{"formula": "Zn2GaAl", "sg": "Pmma", "xc": "HISS", "average DOS within approximately ±0.2 eV of the Fermi level [states/eV per atom]": 0.257}
{"formula": "Hf2IrGa3", "sg": "R-3m", "xc": "r2SCAN+SOC", "remark": "doubtful: it includes the strain energy of another functional's geometry", "enthalpy of formation [eV per atom]": -0.62}